Formula, Symmetry, Functional, Result, expt.
La2IrPtZn, P4/nmm, DFT-r2SCAN, interband ε2 (3 eV) 15; interband ε2 (5 eV) 7.4, -
Ta₂Al₃, C2/m, DFT-r2SCAN, formation energy -0.27 eV per atom, "Ta2Al3 (phase not stated): formation enthalpy = -94.6 kJ/mol (298 K, Knudsen effusion mass spectrometry)"